DFT results

With r2SCAN, we obtain for a boron atom occupying a beryllium lattice site next to hydrogen in an interstitial position in bromellite (BeO) a (2+/0) transition level above the valence band of 3.65 eV and a (0/2-) transition level above the valence band of 6.82 eV.